First-principles data

NaSbSeS (Cc) by at 0 K, r2SCAN+rVV10 → largest clamped Pockels coefficient r 26.46 pm/V, largest clamped n³r 546.6 pm/V, clamped n³r over the permittivity along the field in the best direction 40.83 pm/V
Zn2HfTiN4 (Pc) by at 0 K, r2SCAN → largest clamped Pockels coefficient r 22.97 pm/V, largest clamped n³r over the permittivity along the field 10.72 pm/V, clamped n³r in the best direction 613.9 pm/V
InAsS4 (I-4) by at 0 K, r2SCAN → largest clamped Pockels coefficient r 8.01 pm/V, largest clamped n³r over the permittivity along the field 11.72 pm/V, clamped n³r in the best direction 96.3 pm/V
KB18N18(N3) (Pm) by at 0 K, r2SCAN+rVV10 → largest clamped Pockels coefficient r 4.79 pm/V, largest clamped n³r 37.3 pm/V, clamped n³r over the permittivity along the field in the best direction 6.11 pm/V
InAlF4 (Imma) by at 0 K, the Pockels tensor → largest clamped Pockels coefficient r 0.00 pm/V, largest clamped n³r over the permittivity along the field 0.00 pm/V, clamped n³r in the best direction 0.0 pm/V
Sb2S5 (diantimony pentasulfide) (P21) by at 0 K, r2SCAN+rVV10 → largest clamped Pockels coefficient r 31.81 pm/V, largest clamped n³r 610.6 pm/V, clamped n³r over the permittivity along the field in the best direction 30.90 pm/V
As2Se5 (diarsenic pentaselenide) (Fdd2) by at 0 K, r2SCAN+rVV10 → largest clamped Pockels coefficient r 5.46 pm/V, largest clamped n³r 91.1 pm/V, clamped n³r over the permittivity along the field in the best direction 11.57 pm/V
Zn4Zr3TiN8 (P3m1) by at 0 K, PBEsol → largest clamped Pockels coefficient r 5.98 pm/V, largest clamped n³r 166.8 pm/V, largest clamped n³r over the permittivity along the field 3.49 pm/V
RbKTa2O6 (Fm-3m) by at 0 K, PBEsol → largest clamped Pockels coefficient r 119.55 pm/V, largest clamped n³r 1536.5 pm/V, largest clamped n³r over the permittivity along the field 6.99 pm/V
AgNbO3 (R-3) by at 0 K, the Pockels tensor → largest clamped Pockels coefficient r 0.00 pm/V, largest clamped n³r over the permittivity along the field 0.00 pm/V, clamped n³r in the best direction 0.0 pm/V
MoTeCl3O2F3 (Cm) by at 0 K, r2SCAN+rVV10 → largest clamped Pockels coefficient r 14.97 pm/V, largest clamped n³r 95.7 pm/V, clamped n³r over the permittivity along the field in the best direction 15.76 pm/V
ZnTiN2 (zinc titanium nitride) (P3m1) by at 0 K, r2SCAN → largest clamped Pockels coefficient r 30.55 pm/V, largest clamped n³r over the permittivity along the field 7.64 pm/V, clamped n³r in the best direction 994.2 pm/V
Na4GaAlTa2O10 (Pmc21) by at 0 K, r2SCAN → largest clamped Pockels coefficient r 40.92 pm/V, clamped n³r in the best direction 295.5 pm/V, largest clamped n³r over the permittivity along the field 4.72 pm/V
SrCaTa3NbSi8O28 (P1) by at 0 K, r2SCAN → largest clamped Pockels coefficient r 46.87 pm/V, clamped n³r in the best direction 284.3 pm/V, largest clamped n³r over the permittivity along the field 10.47 pm/V
TbTeF (P213) by at 0 K, r2SCAN → largest clamped Pockels coefficient r 6.00 pm/V, largest clamped n³r over the permittivity along the field 6.19 pm/V, clamped n³r in the best direction 102.3 pm/V
K6Ta3Nb3O12(BO3)4 (Pm) by at 0 K, r2SCAN → largest clamped Pockels coefficient r 32.79 pm/V, largest clamped n³r over the permittivity along the field 3.70 pm/V, clamped n³r in the best direction 273.9 pm/V
CaAlNbO5 (Cc) by at 0 K, r2SCAN → largest clamped Pockels coefficient r 88.27 pm/V, clamped n³r in the best direction 744.3 pm/V, largest clamped n³r over the permittivity along the field 8.94 pm/V
Be4MoO7 (F-43m) by at 0 K, r2SCAN → largest clamped Pockels coefficient r 1.97 pm/V, clamped n³r in the best direction 18.9 pm/V, largest clamped n³r over the permittivity along the field 1.07 pm/V
KBa2InTe3 (R3m) by at 0 K, r2SCAN+rVV10 → largest clamped Pockels coefficient r 12.12 pm/V, largest clamped n³r 157.0 pm/V, clamped n³r over the permittivity along the field in the best direction 16.86 pm/V
GaAlSe3 (Cc) by at 0 K, r2SCAN+rVV10 → largest clamped Pockels coefficient r 7.16 pm/V, largest clamped n³r 113.7 pm/V, clamped n³r over the permittivity along the field in the best direction 10.28 pm/V
PbLaSn2SiP3S12 (P1) by at 0 K, r2SCAN → largest clamped Pockels coefficient r 25.87 pm/V, clamped n³r in the best direction 463.9 pm/V, largest clamped n³r over the permittivity along the field 12.23 pm/V
Ba4In2O7 (Cmcm) by at 0 K, the Pockels tensor → largest clamped Pockels coefficient r 0.00 pm/V, clamped n³r over the permittivity along the field in the best direction 0.00 pm/V, largest clamped n³r 0.00 pm/V
V2Mo3O14 (P3) by at 0 K, r2SCAN+rVV10 → largest clamped Pockels coefficient r 27.51 pm/V, largest clamped n³r 286.2 pm/V, clamped n³r over the permittivity along the field in the best direction 11.80 pm/V
NaBaInTe2 (P3m1) by at 0 K, r2SCAN+rVV10 → largest clamped Pockels coefficient r 10.69 pm/V, largest clamped n³r 168.9 pm/V, clamped n³r over the permittivity along the field in the best direction 14.73 pm/V
chalcopyrite AgGaSe2 (I-42d) by at 0 K, r2SCAN+rVV10 → largest clamped Pockels coefficient r 4.28 pm/V, largest clamped n³r 92.2 pm/V, clamped n³r over the permittivity along the field in the best direction 8.83 pm/V
SrTa2Si4O14 (Pc) by at 0 K, r2SCAN → largest clamped Pockels coefficient r 40.20 pm/V, clamped n³r in the best direction 241.9 pm/V, largest clamped n³r over the permittivity along the field 10.38 pm/V
BaSbSe2F (P21) by at 0 K, r2SCAN+rVV10 → largest clamped Pockels coefficient r 22.09 pm/V, largest clamped n³r 443.1 pm/V, clamped n³r over the permittivity along the field in the best direction 35.92 pm/V
Ba2Al6SnTe12 (C2) by at 0 K, r2SCAN → largest clamped Pockels coefficient r 20.69 pm/V, largest clamped n³r over the permittivity along the field 18.82 pm/V, clamped n³r in the best direction 369.7 pm/V
LaAgSn2(P2S6)2 (P1) by at 0 K, r2SCAN → largest clamped Pockels coefficient r 18.20 pm/V, clamped n³r in the best direction 316.5 pm/V, largest clamped n³r over the permittivity along the field 12.35 pm/V
chalcopyrite magnesium silicon arsenide by at 0 K, r2SCAN → largest clamped Pockels coefficient r 3.14 pm/V, clamped n³r in the best direction 80.4 pm/V, largest clamped n³r over the permittivity along the field 7.43 pm/V
SrCaSb2S4F2 (P21) by at 0 K, r2SCAN+rVV10 → largest clamped Pockels coefficient r 30.03 pm/V, largest clamped n³r 726.0 pm/V, clamped n³r over the permittivity along the field in the best direction 41.16 pm/V
SrLaSn2SiP3S12 (P1) by at 0 K, r2SCAN → largest clamped Pockels coefficient r 19.17 pm/V, clamped n³r in the best direction 313.9 pm/V, largest clamped n³r over the permittivity along the field 11.25 pm/V